Simulation summary

Task: estimate the HSE06 result for Ge(SO4)2·2H2O (P21/c, no. 14).
Answer: theoretical minimum direct band gap 6.50 eV and theoretical band gap with SOC 6.45 eV

Task: estimate the r2SCAN+rVV10 result for C17H16N2O4 (P-1).
Answer: mean atomic volume 9.2 Å³ per atom

Q: What does r2SCAN+rVV10 give for K4La3YS8 (R-3m, no. 166)?
A: The average QTAIM charge of K is 0.81 e, the average QTAIM charge of La is 1.92 e, the average QTAIM charge of Y is 2.05 e and the average QTAIM charge of S is -1.38 e.

Q: What does r2SCAN give for AmMoO4Br (P-1, no. 2)?
A: The net magnetic moment μ is 0.00 μ_B/atom.

Q: What does r2SCAN+rVV10 give for C20H26Cl4F2N8P4 (P-1, no. 2)?
A: The electron effective mass along a direction 15° from [01−1] is 5.5 m_e, the electron effective mass along a direction 4° from [111] is 10 m_e and the electron effective mass along a direction 23° from [1−10] is 28 m_e.

Task: estimate the r2SCAN result for Fe2CoZn (P4/mmm, no. 123).
Answer: average QTAIM atomic volume of Fe 11.6 Å^3, average QTAIM atomic volume of Co 12.2 Å^3 and average QTAIM atomic volume of Zn 11.9 Å^3

Q: What does r2SCAN give for trieuropium tetrasulfide (I-43d, no. 220)?
A: The shortest Eu–S bond length is 2.87 angstrom.

Task: estimate the r2SCAN result for HfCoNiZn (F-43m).
Answer: elastic modulus c11 225 GPa, elastic modulus c12 129 GPa and elastic modulus c44 94.3 GPa

Q: What does r2SCAN shifted to the HSE06 gap give for Ba2ScF8 (C2/m, no. 12)?
A: The zero-frequency electronic refractive index is 1.63, the electronic contribution to the dielectric constant is 2.66, the index of refraction at 589 nm is 1.88, the long-wavelength Δn is 0.131, the optical anisotropy Δn (589 nm) is 0.092 and the direct absorption onset at α = 1 μm⁻¹ is 2.14 eV.

Q: What does r2SCAN give for Ca2AcNbO6 (Pc, no. 7)?
A: The average QTAIM charge of Ca is 1.59 e, the average QTAIM charge of Ac is 2.27 e, the average QTAIM charge of Nb is 2.85 e and the average QTAIM charge of O is -1.38 e.

Q: What does r2SCAN shifted to the HSE06 gap give for LaSF (P63/mmc)?
A: The n(E ⊥ c) at 589 nm is 2.13 and the refractive index n in the crystallographic c direction at λ = 589 nm is 2.22.
Experimentally, LaSF (P4/nmm) has a refractive index of 2.06 (at 589 nm, middle principal value). Experimentally, LaSF (tetragonal, PbFCl type, P4/nmm) has a refractive index of 2.06 (least principal value, immersion).

Q: What does r2SCAN give for Mn4FeRh5 (P4/mmm, no. 123)?
A: The G is 92.3 GPa, the elastic modulus is 238 GPa, the ν is 0.29, the ρ_calc is 9.51 g/cc, the bulk modulus under hydrostatic loading is 190 GPa and the A^U is 0.15.

Task: estimate the r2SCAN result for LaZnSi (Pmmm).
Answer: volume magnetization μ_0M 0.029 T and spin polarization of the density of states at the Fermi level 8 %

Task: estimate the r2SCAN+rVV10 result for Co2RuTa4Se12 (C2/m, no. 12).
Answer: absolute local spin moment on Ru including SOC 0.88 Bohr magnetons and spin contribution to the total magnetic moment with SOC 1.17 μB per formula unit

Q: What does r2SCAN give for Y2ScP2 (P4/mbm)?
A: The elastic modulus c11 is 164 GPa, the elastic modulus c12 is 55.4 GPa, the elastic modulus c13 is 52.3 GPa, the elastic modulus c33 is 174 GPa, the elastic modulus c44 is 65.3 GPa and the elastic modulus c66 is 65.1 GPa.

Q: What does r2SCAN+U give for Mg30MnVO32 (P4/mmm)?
A: The shortest Mg–O bond length is 2.05 angstrom, the shortest V–O bond length is 2.14 angstrom and the shortest Mn–O bond length is 2.16 angstrom.